Calculated properties

Q: What does r²SCAN+rVV10 give for the tetragonal In4As3Te(102) surface (I-42m) (In termination above In2As3Te)?
A: The work function is 4.07 eV.

Q: What does r²SCAN+rVV10 give for the (210) surface of BiPtTe (P213) (ending in half a plane of Pt over BiTe)?
A: The work function is 4.45 eV.

Task: estimate the r2SCAN meta-GGA result for the (0001) surface of Zr2Ta3Ir (P63/mmc) (ending in half a plane of Zr over Ir).
Answer: work function 3.41 eV

Task: estimate the r2SCAN meta-GGA result for the orthorhombic BaY4S6(100) surface (Cmcm) (BaY4S6 termination above BaY4S6).
Answer: work function 2.90 eV

Task: estimate the r²SCAN+U result for the (10-10) surface of Zn2Ni3O8 (P63mc) (ending in half a plane of O over O).
Answer: work function 6.76 eV

Task: estimate the r2SCAN meta-GGA result for the tetragonal Fe6GaGe(001) surface (P4/mmm) (2 Fe termination above FeGa).
Answer: work function 4.62 eV

Task: estimate the r²SCAN+rVV10 result for the (001) surface of Cs2PSe5 (P-1) (ending in Se over Cs).
Answer: work function 4.21 eV

Task: estimate the r2SCAN meta-GGA result for the (001) surface of β1-NiZn (P4/mmm) (ending in Zn over Ni).
Answer: work function 3.89 eV

Task: estimate the r2SCAN meta-GGA result for the hexagonal Sr2Mg17(10-10) surface (P63/mmc) (a half layer of Mg termination above SrMg6).
Answer: work function 3.51 eV

Task: estimate the r2SCAN meta-GGA result for the monoclinic Y2MgZn4(100) surface (C2/m) (Mg termination above Zn).
Answer: work function 3.72 eV

Task: estimate the r2SCAN meta-GGA result for the orthorhombic Ca4PtZn3(010) surface (Pmm2) (Ca2Zn2 termination above Ca2PtZn).
Answer: work function 3.02 eV

Task: estimate the r2SCAN meta-GGA result for the (110) surface of Sr6Pt(CN2)2N3 (P21212) (ending in 2 Sr over N, C, Sr, N, 2 N, N, Sr, C, N, 2 Sr, Sr, N, Sr, N and 2 N).
Answer: work function 2.46 eV

Q: What does r2SCAN meta-GGA give for the (210) surface of TiCuSi (Pnma) (ending in Si over Ti)?
A: The work function is 4.58 eV.

Q: What does r2SCAN meta-GGA give for the tetragonal Ta3Ga2(110) surface (P4/mbm) (Ga termination above Ta)?
A: The work function is 4.28 eV.

Q: What does r2SCAN meta-GGA give for the Ni3Ti-type ZrPt3(10-10) surface (2 Pt termination above Zr2Pt2)?
A: The work function is 5.10 eV.

Q: What does r2SCAN meta-GGA give for the cubic Fe2MoAl(100) surface (Fm-3m) (2 Fe termination above MoAl)?
A: The work function is 3.67 eV.